Calculated properties

(100)-oriented tetragonal GdP2Pd2 surface (I4/mmm), 8.2 Å thick film / PBE+U / work function 4.01 eV
Mg3Zn2HgO6 (C2) / PBEsol / hole mass (harmonic mean over directions) 0.619 m_e / shear modulus (Hill average) 35.04 GPa / Young's modulus (Hill average) 95.92 GPa / highest zone-centre vibration of the computed cell 541.6 cm⁻¹ / energy of mixing from MgZnO2 and MgHgO2 in the P-4m2 structure 0.513 meV/atom
monoclinic ordered LiInSe0.5S1.5 (C2), phosphorus substitutional on sulfur (site 2 of 2), 8.33% P-doped / r²SCAN+D4 / calculated widest gap near the Fermi level 1.148 eV / calculated gap between filled and empty levels 0.728 eV
cubic Cl6KPtRb (F-43m) / PBE / longitudinal speed of sound in a polycrystal 2.487 km/s / transverse speed of sound in a polycrystal 1.399 km/s / elastic Debye temperature 151.2 K
hexagonal La5Sb3 (P6_3/mcm), neutral hydrogen interstitial defect, supercell size: 32 atoms / LAK / density of states within about 0.4 eV of the Fermi level 0.786 states/eV per atom
HfTiSe4 (P-3m1), S substituting for Se (next to 3 Ti), 1 in 16 / r²SCAN+D3(BJ) / substitution energy -0.33 eV
(100)-oriented orthorhombic CHfZr surface (Pmn2_1), 8.3 Å thick film / r2SCAN / density of states within about 0.2 eV of the Fermi level 0.605 states/eV per atom
InGa5Se6 (Cm) / r²SCAN+D3(BJ) / volume 25.3 Å³ per atom
trigonal K3NaO8SeTe (P3m1) / r²SCAN+rVV10 / volume 16.1 Å³ per atom
monoclinic AsIn6P4Sb (Cm) / PET-MAD-S 1.6+D3(BJ) (machine-learned potential) / longitudinal speed of sound in a polycrystal 4.334 km/s / transverse speed of sound in a polycrystal 2.285 km/s / elastic Debye temperature 253.2 K
monoclinic InGaO3 (C2/m), (001) surface, 17.7 Å film / PBE / ionization potential 6.54 eV
(100)-oriented tetragonal NRuW surface (P4/nmm), 7.0 Å thick film / r2SCAN / mean distance to the nearest neighbour 2.179 Å / distance between the film's outermost nuclei 5.665 Å / shortest distance between two atoms 1.994 Å